## VRhGe (F-43m)
DFT-PBEsol results
remark: without LO-TO splitting
highest-frequency Γ mode without LO–TO splitting: 260 cm-1